DFT results

## zincblende BeS in F-43m, cubic, Be-site Ir, on 1 of 27 sublattice sites
SevenNet-l3i5 (machine-learned potential) results
substitution energy: 3.6 eV

## laitakarite (Bi4Se3) in R-3m, rhombohedral, Bi-site Be (3-fold site), on 1 of 16 sublattice sites
r2SCAN+rVV10 results
substitution energy: 2.0 eV

## C15 NbCr2 in Fd-3m, Sn substituting for Nb, 1 in 8
rev-vdW-DF2 results
remark: doubtful: it includes the strain energy of another functional's geometry
substitution energy: 0.1 eV

## ordered Sb2S0.5Te2.5, Te-site As (site 3 of 3) in a sheet, on 1 of 10 sublattice sites
DFT (LDA) results
remark: doubtful: it includes the strain energy of another functional's geometry
substitution energy: 0.7 eV

## MgAl6HfN8 in C2/m, In substituting for Al (site 1 of 3), 1 in 12
PET-MAD-S 1.6+D3(BJ) (machine-learned potential) results
substitution energy: 4.4 eV

## monoclinic CuGe2As3 in Cm, monoclinic, As-site Se (next to 2 Cu and 2 Ge), on 1 of 15 sublattice sites
DFT-PBEsol results
substitution energy: 0.0 eV

## tetragonal AlIr3V2 in P4/mmm, tetragonal, Al-site Zn, on 1 of 4 sublattice sites
hybrid DFT (HSE06) results
substitution energy: 1.6 eV

## trigonal SnHfS2Se2 in P3m1, trigonal, Se-site Cl (site 2 of 4), on 1 of 16 sublattice sites
SG4 results
remark: doubtful: it includes the strain energy of another functional's geometry
substitution energy: -0.6 eV

## zircon-type VBiO4, Bi-site Mg, on 1 of 6 sublattice sites
optB88-vdW results
remark: doubtful: it includes the strain energy of another functional's geometry
substitution energy: -0.8 eV

## rhombohedral SnLa2MgO6 in R-3, rhombohedral, La-site Ba, on 1 of 6 sublattice sites
DFT (r2SCAN) results
substitution energy: 4.2 eV

## orthorhombic InAgTe2 in Pna2_1, orthorhombic, In-site Zn, on 1 of 8 sublattice sites
hybrid DFT (HSE06) results
remark: doubtful: it includes the strain energy of another functional's geometry
substitution energy: 0.7 eV

## CuGaSiSe4 in I-4, Cd substituting for Ga, 1 in 5
hybrid DFT (HSE06) results
remark: doubtful: it includes the strain energy of another functional's geometry
substitution energy: 1.4 eV